Relaxed structures from a DFT study of interstitial O at the As core of the 90° Shockley partial in BAs (F-43m)

They can include metastable forms and reference structures, such as a clean host or a free molecule. Learned potentials proposed many of the starting structures, and made any amorphous part.

The defect in the dipole's cell (As288B288O), relaxed in r2SCAN:
577
Lattice="16.5858 -16.6472 0.0114 18.557 16.6472 -0.0169 0 0 13.5337" pbc="T T T"
As 17.359 -14.205 0.043
B 13.466 -13.515 0.015
B 19.262 -13.496 0.038
As 13.314 -11.438 0.023
As 19.166 -11.427 0.027
B 15.26 -10.733 0.029
B 21.078 -10.709 0.019
As 9.283 -8.691 0.017
As 15.214 -8.653 0.023
As 21.041 -8.66 0.014
B 11.261 -7.97 0.009
B 17.17 -7.966 0.022
As 17.179 -5.892 0.023
As 22.969 -5.946 0.004
B 24.911 -5.32 0.007
B 7.257 -5.174 0.015
B 13.265 -5.178 0.018
B 19.138 -5.208 0.02
As 24.916 -3.306 0.008
As 30.64 -3.199 0.01
As 7.191 -3.081 0.013
As 13.34 -3.09 0.02
As 19.207 -3.137 0.026
B 21.167 -2.457 0.021
B 3.22 -2.431 0.039
B 15.353 -2.417 0.024
As 21.311 -0.382 0.04
As 15.573 -0.342 0.041
B 17.565 0.349 0.034
As 17.782 2.422 0.023
As 30.11 2.412 -0.004
As 6.499 2.486 0.017
As 12.062 2.553 0.029
B 19.769 3.114 0.022
B 13.995 3.181 0.014
As 14.073 5.231 0.004
As 19.881 5.191 0.015
B 27.852 5.825 0.002
B 16.015 5.906 0.01
B 21.864 5.871 0.012
As 16.05 7.966 0.006
As 21.902 7.959 0.01
B 17.991 8.662 0.009
B 23.872 8.652 0.001
As 17.977 10.732 0.011
As 23.858 10.749 0.005
B 14.1 11.39 -0.004
B 19.915 11.431 0.012
As 19.843 13.506 0.021
B 15.941 14.185 0.019
As 32.293 -0.379 0.08
As 3.008 -0.34 0.092
B 23.257 0.28 0.058
B 30.27 0.333 0.09
B 1.02 0.355 0.074
B 6.745 0.391 0.092
B 11.602 0.569 0.306
B 9.951 0.564 1.003
B 26.026 0.191 1.483
As 9.33 2.54 1.534
As 27.798 -3.28 1.61
As 10.303 -3.01 1.599
As 26.279 2.198 1.629
B 7.37 5.967 1.647
As 14.457 -14.208 1.734
B 16.371 -13.499 1.732
As 16.257 -11.426 1.722
As 22.049 -11.398 1.701
B 12.285 -10.775 1.716
B 18.188 -10.731 1.718
As 12.253 -8.67 1.706
As 18.144 -8.661 1.713
As 23.936 -8.65 1.679
B 8.291 -7.971 1.706
B 14.224 -7.964 1.716
B 20.082 -7.968 1.708
B 25.878 -8.002 1.692
As 25.874 -5.973 1.692
As 14.233 -5.873 1.716
As 20.089 -5.908 1.71
As 8.291 -5.844 1.7
B 27.804 -5.311 1.651
B 16.214 -5.194 1.717
B 22.033 -5.235 1.699
B 10.282 -5.129 1.656
As 22.082 -3.178 1.709
As 4.246 -3.105 1.731
As 16.289 -3.115 1.725
B 29.7 -2.557 1.716
B 24.021 -2.535 1.695
B 6.202 -2.368 1.741
B 12.385 -2.356 1.693
B 18.276 -2.43 1.724
As 24.137 -0.481 1.732
B 33.248 0.35 1.741
B 14.689 0.365 1.739
As 14.892 2.441 1.709
As 20.711 2.406 1.721
As 3.655 2.453 1.725
B 29.115 2.991 1.723
B 16.852 3.127 1.713
B 22.736 3.073 1.717
B 5.529 3.193 1.7
B 11.179 3.307 1.689
As 28.868 5.117 1.7
As 16.958 5.199 1.703
As 22.843 5.165 1.704
As 11.205 5.311 1.69
B 24.847 5.831 1.68
B 13.141 5.939 1.691
B 18.92 5.892 1.705
As 13.158 7.976 1.681
As 18.961 7.968 1.702
As 24.874 7.952 1.687
B 15.088 8.662 1.694
B 20.921 8.662 1.701
As 15.072 10.717 1.694
As 20.909 10.745 1.705
B 16.994 11.422 1.701
B 22.864 11.454 1.701
As 16.923 13.489 1.708
B 18.835 14.2 1.71
As 18.63 16.291 1.724
As 18.463 -0.357 1.75
As 12.725 -0.285 1.777
B 20.46 0.336 1.755
B 3.972 0.374 1.795
O 28.026 2.095 1.776
As 29.485 -0.522 1.857
As 6.039 -0.269 1.886
As 27.196 -0.569 2.983
As 9.847 -0.24 3.039
B 26.895 -2.568 3.293
B 9.405 -2.302 3.3
B 8.355 3.276 3.256
As 8.336 5.297 3.316
As 17.354 -14.203 3.432
B 19.261 -13.492 3.425
As 13.323 -11.434 3.413
As 19.166 -11.424 3.411
B 15.265 -10.729 3.412
B 21.084 -10.717 3.4
As 9.281 -8.689 3.396
As 15.219 -8.653 3.407
As 21.048 -8.659 3.397
B 11.255 -7.959 3.39
B 17.172 -7.965 3.405
B 22.982 -7.969 3.378
As 17.183 -5.892 3.406
As 22.985 -5.922 3.387
As 11.258 -5.839 3.376
B 24.931 -5.264 3.38
B 13.253 -5.162 3.408
B 19.142 -5.205 3.404
B 7.31 -5.115 3.402
As 24.956 -3.215 3.376
As 30.643 -3.211 3.415
As 13.305 -3.066 3.419
As 19.215 -3.134 3.41
As 7.299 -2.978 3.402
B 21.182 -2.458 3.411
B 3.199 -2.435 3.417
B 15.333 -2.409 3.42
As 32.369 -0.375 3.441
As 2.97 -0.343 3.443
B 0.985 0.354 3.435
B 17.532 0.352 3.442
As 17.777 2.425 3.41
As 30.159 2.41 3.433
As 12.025 2.482 3.377
As 6.478 2.555 3.406
B 25.704 3.014 3.409
B 13.973 3.143 3.396
B 19.764 3.119 3.409
As 25.834 5.129 3.378
As 14.061 5.209 3.384
As 19.881 5.197 3.398
B 27.849 5.831 3.382
B 16.008 5.894 3.393
B 21.867 5.88 3.393
B 10.254 5.968 3.374
As 10.254 7.991 3.376
As 16.044 7.96 3.388
As 21.91 7.971 3.39
B 12.192 8.649 3.367
B 17.986 8.657 3.394
B 23.887 8.67 3.381
As 12.184 10.687 3.352
As 17.971 10.729 3.394
As 23.886 10.782 3.386
B 14.104 11.385 3.393
B 19.907 11.428 3.396
As 19.83 13.504 3.401
B 15.949 14.183 3.403
B 13.491 -13.504 3.451
As 21.395 -0.389 3.461
As 15.535 -0.335 3.46
B 23.432 0.286 3.484
B 30.431 0.322 3.462
B 11.79 0.395 3.453
As 23.664 2.362 3.455
B 6.93 0.56 3.708
B 8.573 0.555 4.415
B 27.522 0.309 4.84
As 9.193 2.521 4.935
B 27.806 -5.296 5.047
As 27.793 -3.263 5.01
As 26.995 2.346 4.976
B 7.377 5.955 5.032
As 14.458 -14.211 5.142
B 16.373 -13.504 5.135
As 16.253 -11.43 5.11
As 22.047 -11.39 5.099
B 12.297 -10.748 5.094
B 18.186 -10.733 5.105
As 12.259 -8.655 5.085
As 18.142 -8.664 5.098
As 23.94 -8.653 5.063
B 8.29 -7.973 5.088
B 14.228 -7.96 5.095
B 20.08 -7.972 5.091
B 25.876 -7.985 5.071
As 25.874 -5.955 5.071
As 14.239 -5.874 5.094
As 20.087 -5.913 5.093
As 8.291 -5.849 5.09
B 16.219 -5.195 5.097
B 22.03 -5.244 5.085
B 10.275 -5.13 5.073
As 22.074 -3.196 5.096
As 4.226 -3.124 5.098
As 16.298 -3.119 5.101
As 10.291 -3.009 5.051
B 24.014 -2.581 5.1
B 29.658 -2.496 5.088
B 6.16 -2.372 5.093
B 18.283 -2.429 5.102
B 12.335 -2.35 5.132
As 18.476 -0.355 5.113
As 29.478 -0.401 5.115
B 20.45 0.343 5.12
B 33.235 0.348 5.15
B 3.852 0.369 5.143
As 14.877 2.441 5.101
As 20.698 2.415 5.106
As 3.652 2.459 5.107
B 16.848 3.123 5.099
B 22.701 3.096 5.112
B 28.987 3.092 5.053
B 5.533 3.213 5.103
B 11.129 3.178 5.064
As 11.177 5.237 5.061
As 16.956 5.198 5.089
As 22.836 5.179 5.087
As 28.891 5.174 5.073
B 13.119 5.905 5.07
B 18.92 5.888 5.09
B 24.84 5.855 5.063
As 13.146 7.955 5.061
As 18.961 7.964 5.086
As 24.87 7.962 5.071
B 15.083 8.644 5.079
B 20.92 8.655 5.085
As 15.072 10.7 5.079
As 20.905 10.738 5.085
B 16.992 11.419 5.087
B 22.857 11.441 5.08
As 16.925 13.491 5.095
B 18.841 14.2 5.1
As 18.641 16.29 5.135
As 24.21 -0.569 5.247
As 5.803 -0.289 5.186
B 14.571 0.371 5.164
As 12.492 -0.26 5.255
As 26.511 -0.584 6.363
As 8.678 -0.269 6.418
B 26.822 -2.586 6.666
B 9.136 -2.332 6.675
B 25.821 3.01 6.681
B 8.353 3.257 6.668
As 25.846 5.127 6.727
As 8.327 5.285 6.72
B 10.251 5.952 6.749
As 10.252 7.984 6.748
B 12.192 8.638 6.747
As 12.186 10.674 6.729
As 17.364 -14.204 6.821
B 19.266 -13.495 6.813
As 13.293 -11.446 6.794
As 19.167 -11.426 6.797
B 15.249 -10.741 6.798
B 21.079 -10.707 6.787
As 9.284 -8.685 6.781
As 15.209 -8.658 6.791
As 21.043 -8.658 6.782
B 11.26 -7.967 6.773
B 17.167 -7.968 6.79
B 22.974 -7.979 6.761
As 11.272 -5.859 6.758
As 17.179 -5.892 6.791
As 22.974 -5.941 6.771
B 24.915 -5.314 6.775
B 7.258 -5.174 6.781
B 13.264 -5.177 6.785
B 19.141 -5.205 6.788
As 24.926 -3.296 6.775
As 30.637 -3.202 6.771
As 7.191 -3.081 6.779
As 13.339 -3.09 6.788
As 19.214 -3.133 6.795
B 3.219 -2.431 6.807
B 15.353 -2.416 6.792
B 21.178 -2.448 6.791
As 21.336 -0.373 6.814
As 32.279 -0.381 6.846
As 15.573 -0.342 6.81
B 17.564 0.35 6.806
B 23.291 0.301 6.834
B 1.018 0.355 6.843
As 17.782 2.423 6.796
As 23.705 2.36 6.76
As 29.975 2.387 6.792
As 6.502 2.486 6.784
As 12.061 2.553 6.796
B 19.767 3.115 6.799
B 31.945 3.12 6.793
B 13.994 3.181 6.781
As 14.072 5.232 6.771
As 19.882 5.192 6.786
B 27.846 5.836 6.76
B 16.014 5.907 6.777
B 21.867 5.872 6.783
As 16.05 7.967 6.773
As 21.903 7.96 6.779
B 17.99 8.662 6.776
B 23.874 8.652 6.769
As 17.976 10.733 6.778
As 23.859 10.749 6.772
B 14.099 11.388 6.76
B 19.914 11.431 6.78
As 19.842 13.506 6.789
B 15.936 14.183 6.785
As 3.007 -0.34 6.86
B 30.235 0.314 6.86
B 6.746 0.391 6.859
B 11.601 0.569 7.073
B 9.951 0.564 7.77
B 26.191 0.286 8.24
As 9.33 2.54 8.301
As 23.937 -8.65 8.446
B 27.803 -5.314 8.418
B 10.282 -5.127 8.423
As 27.797 -3.285 8.377
As 10.303 -3.009 8.366
As 26.741 2.315 8.393
B 24.86 5.83 8.447
B 7.371 5.967 8.414
As 13.157 7.977 8.448
As 14.422 -14.213 8.499
B 16.352 -13.501 8.499
As 16.25 -11.429 8.488
As 22.051 -11.398 8.468
B 12.266 -10.784 8.482
B 18.185 -10.731 8.485
As 12.242 -8.673 8.473
As 18.144 -8.66 8.48
B 8.293 -7.968 8.473
B 14.217 -7.97 8.483
B 20.085 -7.963 8.475
B 25.878 -8.002 8.459
As 25.874 -5.974 8.458
As 14.23 -5.876 8.483
As 20.097 -5.9 8.477
As 8.292 -5.842 8.467
B 16.213 -5.196 8.484
B 22.045 -5.22 8.466
As 22.108 -3.154 8.475
As 4.246 -3.106 8.498
As 16.29 -3.116 8.492
B 29.7 -2.575 8.484
B 24.061 -2.492 8.459
B 6.202 -2.368 8.508
B 12.384 -2.355 8.46
B 18.278 -2.429 8.491
As 18.47 -0.355 8.517
As 24.232 -0.409 8.494
As 12.724 -0.284 8.544
B 20.471 0.34 8.523
B 33.235 0.348 8.507
B 14.687 0.365 8.506
As 14.889 2.442 8.476
As 20.732 2.409 8.489
As 3.663 2.454 8.492
B 28.884 2.985 8.465
B 16.848 3.128 8.481
B 22.774 3.074 8.483
B 5.534 3.194 8.467
B 11.179 3.307 8.456
As 28.835 5.119 8.464
As 16.957 5.201 8.471
As 22.856 5.165 8.471
As 11.205 5.311 8.456
B 13.14 5.94 8.457
B 18.919 5.894 8.472
As 18.961 7.969 8.469
As 24.878 7.951 8.454
B 15.087 8.662 8.461
B 20.921 8.663 8.468
As 15.071 10.717 8.461
As 20.909 10.746 8.472
B 16.992 11.422 8.468
B 22.864 11.454 8.468
As 16.919 13.49 8.475
B 18.831 14.2 8.477
As 18.623 16.292 8.49
As 29.492 -0.549 8.637
B 3.974 0.373 8.562
As 6.04 -0.269 8.652
As 27.212 -0.582 9.774
As 9.846 -0.24 9.806
B 8.357 3.276 10.023
B 22.983 -7.967 10.144
As 11.258 -5.836 10.143
B 24.933 -5.262 10.146
As 24.961 -3.211 10.142
B 26.903 -2.578 10.069
B 9.405 -2.302 10.067
As 12.024 2.482 10.145
B 25.83 3.015 10.143
As 25.852 5.131 10.149
As 8.337 5.297 10.083
B 10.255 5.968 10.141
As 10.255 7.99 10.143
B 12.192 8.649 10.134
B 23.889 8.67 10.147
As 12.183 10.686 10.12
As 17.357 -14.203 10.187
B 19.263 -13.491 10.185
As 13.3 -11.444 10.174
As 19.166 -11.424 10.175
B 15.252 -10.74 10.177
B 21.085 -10.716 10.166
As 9.284 -8.682 10.164
As 15.212 -8.659 10.172
As 21.049 -8.658 10.163
B 11.255 -7.955 10.159
B 17.169 -7.968 10.171
As 17.182 -5.893 10.171
As 22.988 -5.919 10.153
B 13.253 -5.161 10.175
B 19.144 -5.204 10.169
B 7.31 -5.115 10.17
As 30.642 -3.216 10.188
As 13.305 -3.066 10.185
As 19.221 -3.131 10.174
As 7.299 -2.978 10.17
B 21.191 -2.452 10.173
B 3.199 -2.435 10.183
B 15.332 -2.409 10.185
As 21.419 -0.382 10.219
As 32.363 -0.371 10.212
As 2.97 -0.343 10.208
As 15.535 -0.334 10.225
B 23.469 0.302 10.242
B 30.415 0.307 10.236
B 0.984 0.355 10.198
B 11.789 0.395 10.22
B 17.532 0.353 10.205
As 17.777 2.425 10.172
As 23.746 2.369 10.197
As 30.008 2.378 10.159
As 6.48 2.555 10.172
B 13.971 3.144 10.163
B 19.765 3.12 10.166
B 31.957 3.127 10.164
As 14.06 5.21 10.151
As 19.883 5.197 10.162
B 27.847 5.843 10.155
B 16.007 5.895 10.16
B 21.871 5.881 10.156
As 16.044 7.96 10.155
As 21.911 7.972 10.156
B 17.986 8.657 10.16
As 17.97 10.729 10.161
As 23.887 10.782 10.152
B 14.104 11.383 10.162
B 19.907 11.429 10.162
As 19.829 13.504 10.167
B 15.944 14.184 10.171
B 6.931 0.559 10.475
B 8.573 0.555 11.183
B 27.524 0.31 11.638
As 9.193 2.521 11.703
As 23.94 -8.653 11.83
B 25.875 -7.986 11.838
As 25.873 -5.956 11.838
B 27.807 -5.3 11.818
B 10.275 -5.13 11.841
As 27.794 -3.268 11.786
As 10.291 -3.009 11.818
As 27 2.347 11.793
B 22.708 3.097 11.838
B 11.129 3.178 11.832
As 11.177 5.237 11.829
As 22.838 5.18 11.848
As 28.892 5.174 11.845
B 13.119 5.905 11.838
B 24.842 5.855 11.828
B 7.377 5.954 11.798
As 13.146 7.955 11.829
As 24.871 7.962 11.838
B 15.083 8.644 11.847
B 20.92 8.655 11.85
As 15.072 10.699 11.848
B 22.857 11.441 11.846
As 14.452 -14.213 11.871
B 16.369 -13.504 11.872
As 16.252 -11.431 11.87
As 22.046 -11.39 11.865
B 12.297 -10.748 11.863
B 18.185 -10.734 11.867
As 12.259 -8.655 11.853
As 18.141 -8.665 11.863
B 8.291 -7.973 11.857
B 14.228 -7.96 11.862
B 20.079 -7.974 11.856
As 14.239 -5.874 11.86
As 20.085 -5.915 11.858
As 8.291 -5.849 11.858
B 16.219 -5.195 11.862
B 22.028 -5.247 11.851
As 22.071 -3.199 11.86
As 4.226 -3.124 11.864
As 16.298 -3.119 11.866
B 24.01 -2.588 11.864
B 29.658 -2.497 11.864
B 6.16 -2.372 11.86
B 18.283 -2.429 11.864
B 12.335 -2.35 11.899
As 18.476 -0.355 11.871
As 29.482 -0.401 11.903
B 20.45 0.342 11.872
B 33.239 0.349 11.914
B 3.852 0.369 11.908
B 14.571 0.371 11.93
As 14.877 2.441 11.866
As 20.701 2.414 11.853
As 3.652 2.459 11.869
B 16.848 3.123 11.863
B 28.986 3.092 11.859
B 5.533 3.212 11.868
As 16.956 5.198 11.854
B 18.92 5.888 11.854
As 18.961 7.964 11.851
As 20.905 10.738 11.851
B 16.992 11.42 11.854
As 16.926 13.492 11.862
B 18.841 14.2 11.866
As 18.643 16.291 11.899
As 24.202 -0.576 12.009
As 5.803 -0.289 11.952
As 12.493 -0.26 12.022
As 26.474 -0.596 13.133
As 8.677 -0.269 13.186
B 26.813 -2.591 13.438
B 9.136 -2.332 13.442
B 25.725 3.013 13.413
B 8.352 3.257 13.435
B 22.972 -7.982 13.527
As 11.272 -5.861 13.526
As 23.634 2.351 13.509
As 25.836 5.127 13.499
As 8.326 5.284 13.486
B 10.251 5.952 13.516
As 10.252 7.984 13.516
B 12.193 8.638 13.515
As 12.187 10.673 13.498
